Formula	Symmetry	Functional	Absorptive part of the interband relative permittivity at 3 eV	Absorptive part of the interband relative permittivity at 5 eV
Al1 Cu1 La1 Pd1	R3m	r²SCAN	9.8	7.8